First-principles data

Al2CoSi in P63/mmc; RPA@r2SCAN; formation energy -0.19 eV/atom
Zr2TiFe3 in R-3m; PET-OMat-S (machine-learned potential); formation energy -0.26 eV/atom
BiSb3Te6 in Pm; LDA; formation energy -0.14 eV/atom
Fr2Na3Cl5 in C2/m; optB86b-vdW (remark: doubtful: it includes the strain energy of another functional's geometry); formation energy -2.01 eV/atom
Ba2Ni3 in P-3m1; PET-OMat-S (machine-learned potential); formation energy -0.02 eV/atom
Mo5Ta3 in C2; r2SCAN-L (remark: doubtful: it includes the strain energy of another functional's geometry); formation energy -0.15 eV/atom
BaLi2SbP in I4mm; SOGGA; formation energy -0.78 eV/atom
ZnCd2Se3 in Cc; r2SCAN+rVV10; formation energy -0.75 eV/atom